DFT results

Crystal	Space group	Case	Method	Remark	Result
SiO2 (amorphous, dried, strained and exposed Si, free OH: 1.4/nm²)	-	Si atom (bonded to 2 H and 2 N) of intact adsorbed SiH2(NEt2)2, adsorption density 0.69 nm⁻²	PBEsol ΔSCF on r²SCAN+rVV10 geometries	its lab check passed, but had no case like this; one small patch, and a learned potential made the glass; the surface is metastable, as it has a lower form; at best metastable, as a reacted form is lower	Si 2p3/2 core-level binding energy (CLBE, from the surface's pre-adsorption vacuum level, aligned to one measured peak) 107.36 eV; Si 2p3/2 core-level shift with respect to the substrate line -1.21 eV
anatase TiO2	I41/amd	vacancy of Ti, net spin 1 μB at charge -1 and 0 μB at charge -2, in a metastable form at charge -2	DD-r²SCAN	one charge is never the lowest (negative U)	mass-weighted displacement ΔQ between charge states -1 and -2 2.04 amu^½ Å; maximum atomic displacement between charge states -1 and -2 0.17 angstrom
wurtzite AlN	P63mc	B on Al's site next to Zr on Al's site, in its lowest form at each charge	DD-r²SCAN	not checked against measurements	relaxation volume ΔV_rel of the 0 charge state -0.7 Å³; dE_f/dε for biaxial strain in the (001) plane, tension positive, q = 0 -75 meV/%; rate of change of the formation energy with uniaxial-stress tensile strain along [100], q = 0, lowest value over orientations -62 meV/%; strain derivative of the defect formation energy for uniaxial stress along [100] (tensile strain positive), charge state 0, maximum over defect orientations -9 meV/%
hydroxylated w-ZnO(0001) with a bridging OH coverage of 5.6 nm⁻²	-	surface O atom (bonded to H and Zn, and to B of the adsorbate; donating an H bond to O; 0.6 Å above the adsorbate-free surface's top heavy atom) beside intact adsorbed BF3, adsorption density 0.92 nm⁻²	r²SCAN ΔSCF on r²SCAN+rVV10 geometries	its lab check passed, but had no case like this; the slab has an unscreened polarization field; a bond of the surface opens	final-state contribution to the O 1s core-level shift relative to the substrate peak 1.64 eV
amorphous InGaZnO_x (In/Ga/Zn molar ratio 1/1/2)	-	metal with the most spin at an O vacancy holding one H (charge 0; with one electron trapped on metals)	HSE06 on r²SCAN geometries	not checked against measurements; a learned potential made the glass; this method's Ga and In couplings were 30 to 70% too small in two measured radicals; the isotropic part lacks core polarization; such forms are almost never the stable ones; some sites may ionize in a larger cell; most sites have a separate and much higher structure than the next lower charge's	⟨A_iso(⁶⁹Ga)⟩ over 7 sites where that is Ga 1917 MHz; minimum Fermi contact coupling A_iso of ⁶⁹Ga over the 7 sites where that is Ga 827 MHz; highest isotropic ⁶⁹Ga hyperfine coupling constant among 7 sites where that is Ga 3760 MHz; A_iso of ⁶⁹Ga, 1σ scatter over 7 sites where that is Ga 1219 MHz
N on C's site with added H near the interface of nitrided SiO2 on the polar faces of 4H-SiC	-	Si-face 4H-SiC(0001)/nitrided SiO2 interface 1, 1.4 Å on the 4H-SiC side	HSE06	one site in one model	total spin moment in charge state -1 1 μB; maximum Hirshfeld spin moment on a single atom (Si), charge state -1 0.38 μB
CCHCC on Al/Ir-terminated IrAl(110) with 15.6 preadsorbed Al atoms/nm²	-	1.02 nm² of surface per periodic cell	r²SCAN+rVV10//rev-vdW-DF2	the same calculation in rev-vdW-DF2 missed its lab check on clean surfaces; an adsorbed state may be short-lived	formation energy ΔEf with respect to gaseous CH4 and H2 6.76 eV; change in adsorption energy relative to the clean surface (positive = weaker binding) -0.33 eV
WO3	P21/c, monoclinic	scandium-for-tungsten substitution	DD-RSH-CAM	less sure for a partly filled d or f shell; a charge may not be stable	(2+/+) CTL above the VBM 1.61 eV; (2+/+) CTL below the CBM 2.25 eV; (+/0) CTL above the VBM 1.61 eV; (+/0) CTL below the CBM 2.25 eV
amorphous In-Zn oxide (In:Zn = 1:5)	-	In atom (bonded to 5 O; 3.62 Å from the defect) at an O vacancy holding two H (charge 0; as two H on metals; the missing O was bonded to 4 Zn; nearest metals Zn at 1.9 Å, Zn at 1.9 Å, Zn at 2.3 Å, Zn at 2.4 Å and Zn at 3.1 Å)	r²SCAN	not checked against measurements; a learned potential made the glass; with the core hole its sign may differ	In 1s BE shift (initial state only) vs. mean In BE of the defect-free film -0.11 eV; ΔEB(In 1s, initial state) with respect to the same site in the defect-free cell -0.17 eV
alpha-quartz GeO2	-	defect pair of an aluminum-for-germanium substitution and a nitrogen-for-oxygen substitution, charge +1, C1 symmetry, local vibrational mode: the 2nd highest of 5 found about its light atoms, in a phonon gap	RPBE at r²SCAN's lattice	its lab check passed, but had no case like this	harmonic frequency 687 cm⁻¹
decomposition of surface-bound HCOOH to surface-bound HCOO and H on Ru(10-15) with 5.9 coadsorbed C2H5 per nm²	-	1.35 nm² of surface per periodic cell	optB88-vdW//rev-vdW-DF2	the same calculation in rev-vdW-DF2 missed its lab check on clean surfaces' barriers; the layer rearranges into a higher form than its reference, and a lower one may exist; the layer has a lower arrangement that the search missed; the search may have missed a lower arrangement of the layer	activation barrier relative to the adsorbed reactant 0.24 eV
H_i (within the layer) in free-standing single-layer GaS	-	-	r²SCAN+rVV10	not checked against measurements	binding energy of the free neutral atom to the sheet (positive if bound) 0.74 eV
C	Fd-3m, cubic	substitutional cobalt, net charge: -2, number of unpaired electrons: 3	PBEsol	its small supercell probably lowers the symmetry; from a small supercell, whose images affect the defect strongly	cobalt–carbon distance for the 4 closest carbon neighbors 1.76 angstrom; spring constant along the Co–C axis for each of the 4 nearest C atoms 24.3 eV/Å²
SiH3SiHSiH3 on Si-terminated tetragonal MoSi2(112) in the presence of preadsorbed chlorine (8.1 × 10¹⁴ atoms/cm²)	-	1.24 nm² of surface per periodic cell	rev-vdW-DF2	the surface itself rearranges; the layer rearranges into a higher form than its reference, and a lower one may exist; the layer has a lower arrangement that the search missed; may include a further rebuilding of the surface	shortest adsorbate-surface Si-Si bond length 2.38 angstrom; maximum Si–H bond distance in the adsorbate 1.50 angstrom; r(Si–Si) within the adsorbate 2.36 angstrom
H2* dissociation to 2 H* on Al3Ti(110) (Al-terminated, 8.6 I/nm² precoverage)	-	1.4 nm² of surface per periodic cell	optB88-vdW//rev-vdW-DF2	the same calculation in rev-vdW-DF2 missed its lab check on clean surfaces' barriers; the surface itself rearranges; the layer rearranges into a lower form than its reference; an adsorbed state may be short-lived; the layer has a lower arrangement that the search missed; counts from the reactant's rearranged layer; the top may be too high, as its layer is in a higher form than the reactant's; the search may have missed a lower arrangement of the layer; may include a further rebuilding of the surface; a lower path may have been missed; DFT didn't follow the whole path	reverse reaction barrier with respect to separately adsorbed products 1.86 eV
amorphous In-Ga oxide (In:Ga = 1:1)	-	O atom (bonded to 1 In and 2 Ga; 1.63 Å from the defect) at interstitial H (charge -1; as a hydroxyl; nearest metals Ga at 2.3 Å, Ga at 2.6 Å, In at 2.6 Å, Ga at 2.6 Å and In at 2.7 Å)	LAK on r²SCAN geometries	such values missed their lab check; a learned potential made the glass; metals trap two of the electrons, and in HSE06 such forms are almost never as stable as charge +1; includes a lasting rearrangement of the glass	NQCC C_Q for ¹⁷O 2.94 MHz